Calculated properties

- Sr2YPdO6 (space group Fm-3m): r²SCAN number of electrons in occupied 4d states per Y atom 1.4, EF-referenced center of mass of the occupied Y 4d partial DOS -2.55 eV, number of electrons in occupied 4d states per Pd atom 7.5, EF-referenced center of mass of the occupied Pd 4d partial DOS -4.37 eV, number of electrons in occupied 2p states per O atom 5.0, EF-referenced center of mass of the occupied O 2p partial DOS -1.94 eV
- K4NiPd3O8 (space group No. 12): HSE06 theoretical VBM–CBM gap 1.47 eV
- TlCuHfSe3 (space group No. 63): r²SCAN conduction-band effective mass 0.63 m0
- BaTeSe2 (space group C222): r2SCAN+rVV10 number of electrons in occupied 4p states per Se atom 4.8, EF-referenced center of mass of the occupied Se 4p partial DOS -2.64 eV
- Rb2NaAlP2 (space group Ibam): r2SCAN+rVV10 zz component of the Rb electric-field-gradient tensor in its principal axis system -3.14 ×10²¹ V/m², electric field gradient asymmetry η at the rubidium nucleus 0.46, size of the Rb NMR quadrupolar coupling CQ 10.1 MHz, maximum rubidium nuclear quadrupole resonance (NQR) frequency 5.24 MHz, zz component of the Na electric-field-gradient tensor in its principal axis system 1.32 ×10²¹ V/m², electric field gradient asymmetry η at the sodium nucleus 0.67
- HgGeSb2 (space group I-42d): r2SCAN+rVV10 spectral reflectance R(λ) at 450 nm 49 %, spectral reflectance R(λ) at 550 nm 44 %, spectral reflectance R(λ) at 633 nm 40 %, spectral reflectance R(λ) at 650 nm 39 %
- Ag2In2Te3Se (space group No. 5): r2SCAN+rVV10 ΔE(VB1–VB2) 0.04 eV
- CaRuPtSi2 (space group No. 119): r²SCAN ΔHf -0.95 eV atom⁻¹
- RhAsO4 (space group No. 65): r²SCAN fraction of incident sunlight absorbed by an opaque specimen 79 %, fraction of daylight transmitted by a 10-nm-thick film 70 %, hyperbolic spectral bandwidth Δ(ħω) 0.08 eV, mean imaginary part of the interband dielectric function from 800 to 2500 nm 0.19
- Ba8IrPt3 (space group No. 166): r2SCAN+rVV10 elastic shear modulus 6.7 GPa, E-modulus 17.5 GPa, Poisson's ratio ν 0.31, crystallographic density Dx 5.94 g/cm^3, bulk modulus B 12.9 GPa, universal anisotropy 2.1
- K7Nb(SO4)6 (space group No. 148): r²SCAN second-order elastic constant C11 48.1 GPa, second-order elastic constant C12 17.6 GPa, second-order elastic constant C13 19.1 GPa, second-order elastic constant C33 36.0 GPa, second-order elastic constant C44 19.8 GPa, second-order elastic constant C14 -2.6 GPa
- Cs2TiF5 (space group No. 47): HSE06 theoretical VBM–CBM gap 3.27 eV